[r2SCAN] AlFeMnW (space group F-43m, No. 216): bulk modulus B0 = 266 GPa